With r2SCAN + SOC, we obtain for holes in BaAg2SiSe4 in I222 (remark: The undoped crystal's own electrons and holes change the coefficient by 10 μV/K or more up to 10¹⁸ per cm³ at 900 K, and the second set's often at heavier doping and lower temperature too. Those values hang on the gap, and on giving electrons and holes the same relaxation time. r2SCAN usually makes a gap too narrow. HSE06 gives these bands a gap of 1.23 eV) a Seebeck coefficient at 600 K and a carrier concentration of 1e+18 cm⁻³ of 460 μV K⁻¹, a Seebeck coefficient at 600 K and a carrier concentration of 1e+19 cm⁻³ of 266 μV K⁻¹ and a Seebeck coefficient at 600 K and a carrier concentration of 1e+20 cm⁻³ of 103 μV K⁻¹.

Calculations on hole-type charge carriers in ordered Mg₀.₇₅Zn₀.₂₅Te in #215 with HSE06 + SOC yield a Seebeck coefficient at 600 K and a carrier concentration of 1e+18 cm⁻³ of 617 μV K⁻¹, a Seebeck coefficient at 600 K and a carrier concentration of 1e+19 cm⁻³ of 420 μV K⁻¹, a Seebeck coefficient at 600 K and a carrier concentration of 1e+20 cm⁻³ of 229 μV K⁻¹ and a Seebeck coefficient at 600 K and a carrier concentration of 1e+21 cm⁻³ of 85 μV K⁻¹.

With r2SCAN + SOC, we obtain for mobile electrons in CaCd₂P₂ in #164 a Seebeck coefficient at 600 K and a carrier concentration of 1e+18 cm⁻³ of -500 μV K⁻¹, a Seebeck coefficient at 600 K and a carrier concentration of 1e+19 cm⁻³ of -319 μV K⁻¹, a Seebeck coefficient at 600 K and a carrier concentration of 1e+20 cm⁻³ of -188 μV K⁻¹ and a Seebeck coefficient at 600 K and a carrier concentration of 1e+21 cm⁻³ of -88 μV K⁻¹.

With r2SCAN + SOC, we obtain for holes in CaZr4O9 in C2/m a Seebeck coefficient at 600 K and a carrier concentration of 1e+18 cm⁻³ of 735 μV K⁻¹, a Seebeck coefficient at 600 K and a carrier concentration of 1e+19 cm⁻³ of 537 μV K⁻¹, a Seebeck coefficient at 600 K and a carrier concentration of 1e+20 cm⁻³ of 344 μV K⁻¹ and a Seebeck coefficient at 600 K and a carrier concentration of 1e+21 cm⁻³ of 182 μV K⁻¹.

With r2SCAN + SOC, we obtain for hole-type charge carriers in chalcopyrite lithium gallium telluride a Seebeck coefficient at 600 K and a carrier concentration of 1e+18 cm⁻³ of 554 μV K⁻¹, a Seebeck coefficient at 600 K and a carrier concentration of 1e+19 cm⁻³ of 361 μV K⁻¹, a Seebeck coefficient at 600 K and a carrier concentration of 1e+20 cm⁻³ of 197 μV K⁻¹ and a Seebeck coefficient at 600 K and a carrier concentration of 1e+21 cm⁻³ of 78 μV K⁻¹.

With HSE06 + SOC, we obtain for holes in MgSn2F6 in P21/c a Seebeck coefficient at 600 K and a carrier concentration of 1e+18 cm⁻³ of 798 μV K⁻¹, a Seebeck coefficient at 600 K and a carrier concentration of 1e+19 cm⁻³ of 600 μV K⁻¹, a Seebeck coefficient at 600 K and a carrier concentration of 1e+20 cm⁻³ of 402 μV K⁻¹ and a Seebeck coefficient at 600 K and a carrier concentration of 1e+21 cm⁻³ of 204 μV K⁻¹.

With r2SCAN + SOC, we obtain for hole-type charge carriers in Mg₃MoO₆ in #146 a Seebeck coefficient at 600 K and a carrier concentration of 1e+18 cm⁻³ of 828 μV K⁻¹, a Seebeck coefficient at 600 K and a carrier concentration of 1e+19 cm⁻³ of 629 μV K⁻¹, a Seebeck coefficient at 600 K and a carrier concentration of 1e+20 cm⁻³ of 432 μV K⁻¹ and a Seebeck coefficient at 600 K and a carrier concentration of 1e+21 cm⁻³ of 242 μV K⁻¹.

Calculations on electrons in Ta3Sb(PO4)6 in R3 with r2SCAN + SOC (remark: The electrons are so heavy that they may hop rather than move in bands, which the calculation assumes) yield a Seebeck coefficient at 600 K and a carrier concentration of 1e+18 cm⁻³ of -756 μV K⁻¹, a Seebeck coefficient at 600 K and a carrier concentration of 1e+19 cm⁻³ of -557 μV K⁻¹, a Seebeck coefficient at 600 K and a carrier concentration of 1e+20 cm⁻³ of -358 μV K⁻¹ and a Seebeck coefficient at 600 K and a carrier concentration of 1e+21 cm⁻³ of -155 μV K⁻¹.

With r2SCAN + SOC, we obtain for mobile electrons in perovskite potassium magnesium fluoride in #221 a Seebeck coefficient at 600 K and a carrier concentration of 1e+18 cm⁻³ of -499 μV K⁻¹, a Seebeck coefficient at 600 K and a carrier concentration of 1e+19 cm⁻³ of -303 μV K⁻¹ and a Seebeck coefficient at 600 K and a carrier concentration of 1e+20 cm⁻³ of -128 μV K⁻¹.

With r2SCAN + SOC, we obtain for electrons in Ca4Mg4Fe3H22 in P-43m a Seebeck coefficient at 600 K and a carrier concentration of 1e+18 cm⁻³ of -593 μV K⁻¹, a Seebeck coefficient at 600 K and a carrier concentration of 1e+19 cm⁻³ of -396 μV K⁻¹, a Seebeck coefficient at 600 K and a carrier concentration of 1e+20 cm⁻³ of -214 μV K⁻¹ and a Seebeck coefficient at 600 K and a carrier concentration of 1e+21 cm⁻³ of -106 μV K⁻¹.

Calculations on mobile electrons in 1T-hafnium ditelluride in #164 with r2SCAN + SOC (remark: The undoped crystal's own electrons and holes change the coefficient by 10 μV/K or more up to 10²¹ per cm³ at 300 K, up to 10²¹ at 600 K and up to 10²¹ at 900 K, and the second set's often at heavier doping and lower temperature too. Those values hang on the overlap, and on giving electrons and holes the same relaxation time. r2SCAN can close a real gap. HSE06 gives these bands no gap) yield a Seebeck coefficient at 600 K and a carrier concentration of 1e+18 cm⁻³ of -38 μV K⁻¹, a Seebeck coefficient at 600 K and a carrier concentration of 1e+19 cm⁻³ of -38 μV K⁻¹, a Seebeck coefficient at 600 K and a carrier concentration of 1e+20 cm⁻³ of -43 μV K⁻¹ and a Seebeck coefficient at 600 K and a carrier concentration of 1e+21 cm⁻³ of -54 μV K⁻¹.

With r2SCAN + SOC, we obtain for hole-type charge carriers in molybdenum difluoride dioxide in #63 a Seebeck coefficient at 600 K and a carrier concentration of 1e+18 cm⁻³ of 726 μV K⁻¹, a Seebeck coefficient at 600 K and a carrier concentration of 1e+19 cm⁻³ of 528 μV K⁻¹, a Seebeck coefficient at 600 K and a carrier concentration of 1e+20 cm⁻³ of 330 μV K⁻¹ and a Seebeck coefficient at 600 K and a carrier concentration of 1e+21 cm⁻³ of 134 μV K⁻¹.

With r2SCAN + SOC, we obtain for holes in CuZn2AlS4 in I-42m a Seebeck coefficient at 600 K and a carrier concentration of 1e+18 cm⁻³ of 746 μV K⁻¹, a Seebeck coefficient at 600 K and a carrier concentration of 1e+19 cm⁻³ of 548 μV K⁻¹, a Seebeck coefficient at 600 K and a carrier concentration of 1e+20 cm⁻³ of 355 μV K⁻¹ and a Seebeck coefficient at 600 K and a carrier concentration of 1e+21 cm⁻³ of 187 μV K⁻¹.

Calculations on hole-type charge carriers in cesium telluride in #62 with HSE06 + SOC yield a Seebeck coefficient at 600 K and a carrier concentration of 1e+18 cm⁻³ of 694 μV K⁻¹, a Seebeck coefficient at 600 K and a carrier concentration of 1e+19 cm⁻³ of 496 μV K⁻¹, a Seebeck coefficient at 600 K and a carrier concentration of 1e+20 cm⁻³ of 302 μV K⁻¹ and a Seebeck coefficient at 600 K and a carrier concentration of 1e+21 cm⁻³ of 125 μV K⁻¹.

Calculations on electrons in Ba3SrO4 in Cmmm with r2SCAN + SOC yield a Seebeck coefficient at 600 K and a carrier concentration of 1e+18 cm⁻³ of -594 μV K⁻¹, a Seebeck coefficient at 600 K and a carrier concentration of 1e+19 cm⁻³ of -398 μV K⁻¹, a Seebeck coefficient at 600 K and a carrier concentration of 1e+20 cm⁻³ of -213 μV K⁻¹ and a Seebeck coefficient at 600 K and a carrier concentration of 1e+21 cm⁻³ of -72 μV K⁻¹.

Calculations on holes in C2H3CuN4 in P21/c with r2SCAN + SOC yield a Seebeck coefficient at 600 K and a carrier concentration of 1e+18 cm⁻³ of 761 μV K⁻¹, a Seebeck coefficient at 600 K and a carrier concentration of 1e+19 cm⁻³ of 562 μV K⁻¹, a Seebeck coefficient at 600 K and a carrier concentration of 1e+20 cm⁻³ of 364 μV K⁻¹ and a Seebeck coefficient at 600 K and a carrier concentration of 1e+21 cm⁻³ of 161 μV K⁻¹.

With r2SCAN + SOC, we obtain for holes in NaGe3P3 in Pmc21 a Seebeck coefficient at 600 K and a carrier concentration of 1e+18 cm⁻³ of 670 μV K⁻¹, a Seebeck coefficient at 600 K and a carrier concentration of 1e+19 cm⁻³ of 472 μV K⁻¹, a Seebeck coefficient at 600 K and a carrier concentration of 1e+20 cm⁻³ of 275 μV K⁻¹ and a Seebeck coefficient at 600 K and a carrier concentration of 1e+21 cm⁻³ of 91 μV K⁻¹.

Calculations on electrons in Sn3S4 in C2/m with HSE06 + SOC yield a Seebeck coefficient at 600 K and a carrier concentration of 1e+18 cm⁻³ of -435 μV K⁻¹, a Seebeck coefficient at 600 K and a carrier concentration of 1e+19 cm⁻³ of -243 μV K⁻¹, a Seebeck coefficient at 600 K and a carrier concentration of 1e+20 cm⁻³ of -112 μV K⁻¹ and a Seebeck coefficient at 600 K and a carrier concentration of 1e+21 cm⁻³ of -90 μV K⁻¹.

With r2SCAN + SOC, we obtain for mobile electrons in PNF₂ in #36 a Seebeck coefficient at 600 K and a carrier concentration of 1e+18 cm⁻³ of -538 μV K⁻¹, a Seebeck coefficient at 600 K and a carrier concentration of 1e+19 cm⁻³ of -343 μV K⁻¹, a Seebeck coefficient at 600 K and a carrier concentration of 1e+20 cm⁻³ of -180 μV K⁻¹ and a Seebeck coefficient at 600 K and a carrier concentration of 1e+21 cm⁻³ of -120 μV K⁻¹.

With HSE06 + SOC, we obtain for hole-type charge carriers in sylvite (potassium chloride) a Seebeck coefficient at 600 K and a carrier concentration of 1e+18 cm⁻³ of 808 μV K⁻¹, a Seebeck coefficient at 600 K and a carrier concentration of 1e+19 cm⁻³ of 610 μV K⁻¹, a Seebeck coefficient at 600 K and a carrier concentration of 1e+20 cm⁻³ of 413 μV K⁻¹ and a Seebeck coefficient at 600 K and a carrier concentration of 1e+21 cm⁻³ of 229 μV K⁻¹.

Calculations on mobile electrons in Ag₂CdGeTe₄ in #82 with HSE06 + SOC yield a Seebeck coefficient at 600 K and a carrier concentration of 1e+18 cm⁻³ of -369 μV K⁻¹, a Seebeck coefficient at 600 K and a carrier concentration of 1e+19 cm⁻³ of -220 μV K⁻¹ and a Seebeck coefficient at 600 K and a carrier concentration of 1e+20 cm⁻³ of -127 μV K⁻¹.

Calculations on electrons in Ba3In2P4 in C2/c with r2SCAN + SOC yield a Seebeck coefficient at 600 K and a carrier concentration of 1e+18 cm⁻³ of -690 μV K⁻¹, a Seebeck coefficient at 600 K and a carrier concentration of 1e+19 cm⁻³ of -492 μV K⁻¹, a Seebeck coefficient at 600 K and a carrier concentration of 1e+20 cm⁻³ of -298 μV K⁻¹ and a Seebeck coefficient at 600 K and a carrier concentration of 1e+21 cm⁻³ of -121 μV K⁻¹.

Calculations on mobile electrons in strontium gallate in #14 with HSE06 yield a Seebeck coefficient at 600 K and a carrier concentration of 1e+18 cm⁻³ of -458 μV K⁻¹, a Seebeck coefficient at 600 K and a carrier concentration of 1e+19 cm⁻³ of -264 μV K⁻¹ and a Seebeck coefficient at 600 K and a carrier concentration of 1e+20 cm⁻³ of -99 μV K⁻¹.

With HSE06 + SOC, we obtain for electrons in LiGaSi in F-43m a Seebeck coefficient at 600 K and a carrier concentration of 1e+18 cm⁻³ of -435 μV K⁻¹, a Seebeck coefficient at 600 K and a carrier concentration of 1e+19 cm⁻³ of -374 μV K⁻¹, a Seebeck coefficient at 600 K and a carrier concentration of 1e+20 cm⁻³ of -189 μV K⁻¹ and a Seebeck coefficient at 600 K and a carrier concentration of 1e+21 cm⁻³ of -80 μV K⁻¹.